Task: estimate the DFT-PBEsol result for an ultrathin sheet of TaHfSe2S2.
Answer: ⟨d_NN⟩ 2.515 Å, distance between the outermost atomic planes 3.130 Å, lattice parameter along the a axis 3.499 Å, cell parameter along the b axis 6.078 Å and average distance from the Hf site to its 6 nearest neighbors 2.579 Å

Q: What does DFT-PBEsol give for AgCu3O2 (space group R-3m, No. 166)?
A: The average volume per atom is 13.8 A^3/atom.